Simulation summary

crystal	symmetry	theory	remark	energy relative to the composition-weighted average of CsBaTeF and CsSrTeF in their P4/nmm forms [meV atom⁻¹]
ordered CsBa0.5Sr0.5TeF	P4mm	PBEsol	doubtful: the cell and its end members may not have kept one structure	3.983